| Crystal | Symmetry | Functional | Shear modulus [GPa] | Young's modulus [GPa] |
|---|---|---|---|---|
| ZnGaPS | No. 160 | r2SCAN+rVV10 | 46 | 118 |
| Mg5VO6 | C2/m | r²SCAN | 129 | 308 |
| CoIr2 | Immm | r²SCAN | 169 | 428 |
| La2SnAs | No. 63 | r²SCAN | 34 | 86 |
| CaPdF4 | No. 140 | r2SCAN+rVV10 | 35 | 94 |
| chalcopyrite MgSnAs2 | No. 122 | r2SCAN+rVV10 | 25 | 64 |
| NaCl-type PaC | - | r2SCAN+rVV10 | 86 | 223 |
| Sr3TeO6 | No. 14 | r²SCAN | 54 | 140 |
| Fe8Co2Ga | No. 12 | r²SCAN | 92 | 236 |
| Y2Zn3 | Cmcm | PBEsol | 33 | 84 |
| Cu2CdSnS4 | No. 31 | r2SCAN+rVV10 | 25 | 67 |
| L12 HoAl3 | - | r²SCAN | 73 | 170 |